Task: estimate the MACE-MPA-0 (machine-learned potential) result for CdZn3O4 in #115 ([001] axis strained uniaxially by +0.5%).
Answer: lowest optical phonon at the zone centre (negative if imaginary) 66.06 cm⁻¹

Task: estimate the DFT (r2SCAN) result for YV2Ge2 in #139.
Answer: lowest optical phonon at the zone centre (negative if imaginary) 130.9 cm⁻¹, resistivity from phonons at 300 K (in the basal plane) 18.40 μΩ cm, resistivity from phonons at 300 K (along c) 140.3 μΩ cm, electron-phonon coupling constant λ 0.189 and electrons' mean free path at 300 K 8.856 nm

Q: What does hybrid DFT (HSE06) give for CaMg2Ag3 in #123?
A: The lowest optical phonon at the zone centre (negative if imaginary) is 66.69 cm⁻¹.

Q: What does PET-OMAD-S (machine-learned potential) give for Ag2CdZrSe2Te2 in #42?
A: The lowest optical phonon at the zone centre (negative if imaginary) is 19.45 cm⁻¹.

Q: What does DFT (r2SCAN) give for CdZn4Te5 in #156?
A: The lowest optical phonon at the zone centre (negative if imaginary) is 15.58 cm⁻¹, the mean electronic relative permittivity is 7.636 and the long-wavelength refractive index (mean over directions) is 2.763.

Q: What does DFT-PBEsol give for RbVCl6 in #148?
A: The lowest optical phonon at the zone centre (negative if imaginary) is 43.91 cm⁻¹.

Q: What does DFT (r2SCAN) give for NaLiAg2HfS4 in #111 ((001)-plane biaxial strain: -1%)?
A: The lowest optical phonon at the zone centre (negative if imaginary) is 36.25 cm⁻¹, the mean electronic relative permittivity is 4.136, the long-wavelength refractive index (mean over directions) is 2.034 and the birefringence (extraordinary less ordinary index) is -0.173.

Task: estimate the DFT-PBEsol result for In2Ga2PSb3 in Cm (at 3 GPa).
Answer: lowest optical phonon at the zone centre (negative if imaginary) 31.05 cm⁻¹